* Pca2_1 ZrO2 (011) slab in vacuum (8 cation layers), polar axis c, with 1 × (O replaced by NH) on each face per 38 Å² cell, faces named by its polarization as cut: r²SCAN+rVV10 (remark: not checked against measurements; the film left that phase as it relaxed, and what it became depends on the search) slab excess energy over the bulk crystal and isolated NH3 and H2O at 0 K, divided by the combined area of both faces 2.081 J/m2, energy with respect to the bulk monoclinic (P21/c) phase and isolated NH3 and H2O molecules at 0 K 648.9 meV per cation
* aqueous cleavage of the Zn-O bond of Zn(OH)(H2O)2-OIn(OH)2(H2O) (a cluster model of an oxide of In, Ga, Zn or Sn, such as IGZO or ITO) by HF with H3O⁺, 3 further explicit waters, etchant at 1 mol/L, its parts already together, a path on which the metal first binds the new group: ωB97M-V/SMD//B3LYP-D4 (remark: this method missed its lab check; the change with temperature is unreliable; the metal has fewer neighbors than in many solids, so may react far more easily than its film; the metal may hold too few waters; ωB97M-V's barriers on metals are below measured ones; forms with a further bridge, which can be much lower, were left out) Gibbs free energy barrier at 80 °C (largest rise from the reactants or any preceding minimum) 39.3 kJ mol⁻¹, log10 of the reaction rate per bond in 1/s from the Eyring equation at 80 °C with the preassociated etchant complex at 1 M 7.1
* amorphous SiO2 surface with 4.1 OH nm⁻², etch step (*O)2SiF(OH) + HF(g) → (*O)SiF2(OH) + *OH (HF breaking the Si-O back bond), at a site where one Si atom starts bonded to F at 1.59, O at 1.59, O at 1.61, O at 1.63 Å, 1.45 nm² cell: RPBE//r²SCAN+rVV10 (remark: not checked against measurements; one patch of a glass that a learned potential made; one site of one small amorphous model; the reference surface relaxed to a lower form; the surface is metastable, as it has a lower form) E_ads of the reactant prior to reaction (more negative = stronger binding) -0.29 eV, ΔE_rxn (separated reactants → product) 0.02 eV, minimum ΔE_rxn over the sites sampled (separated reactants → product) -0.55 eV
* monoclinic CuAl (C2/m), exchange of a host Al atom with a neighboring Al vacancy, 2.85 Å jump with fractional vector 0.19, -0.5, 0.08, from the 4i Al site whose nearest neighbor is Cu at 2.43 Å to an equivalent one, cell with β = 125°: LAK + a wind-force scattering model (remark: the same calculation in r2SCAN missed its lab check) electron-wind coefficient K = Z*_wind ρ for current along the jump (negative for a push along the electron flow) -95 micro-ohm cm
* gaseous SiHBrI2, name: bromodiiodosilane: binary-encounter-Bethe (BEB) theory on Hartree-Fock orbitals with an ωB97M-V threshold (remark: not checked against measurements) electron-impact TICS at 10 eV 0.0666 Å², electron-impact TICS at 12 eV 1.18 Å², electron-impact TICS at 15 eV 4.19 Å², electron-impact TICS at 20 eV 8.74 Å², electron-impact TICS at 30 eV 13.9 Å², electron-impact TICS at 50 eV 17.0 Å²
* aqueous [WOCl2(OH)(H2O)2], distorted octahedral, doublet: ωB97M-V/SMD//B3LYP-D4 with no outer waters lowest W–Cl Wiberg bond index 0.61, maximum W–Cl Wiberg bond index 0.72, W–oxo Wiberg bond index 1.88, W–hydroxido Wiberg BO 0.76, smallest Wiberg bond order among the W–OH2 bonds 0.21, maximum W–OH₂ Wiberg bond index 0.35
* Mo(110), with half a layer of O in threefold hollows (2×1), surface O atom (bonded to 3 Mo, and to Mo of the adsorbate; 0.1 Å above the adsorbate-free surface's top heavy atom) beside reacted Mo(C6H6)2 (split into C6H6Mo (on Mo and O) and C6H6 (with no bond to the surface)), coverage 0.89 per nm²: RPBE ΔSCF on r²SCAN+rVV10 geometries (remark: its lab check passed, but had no case like this; other products may be lower) oxygen 1s electron binding energy below the Fermi level after calibration against a single experimental peak 530.80 eV
* aqueous cleavage of the Si-H bond of Si(OSiH3)(SiH3)(OH)-H (a cluster model of silicon with oxygen) by HF2⁻, 3 further explicit waters, etchant at 1 mol/L, associative path: PBE0-D3(BJ)/SMD//B3LYP-D4 (remark: this method missed its lab check; the change with temperature is unreliable) log10 k (Eyring, per bond, k in s⁻¹, 80 °C, 1 M etchant) 4.1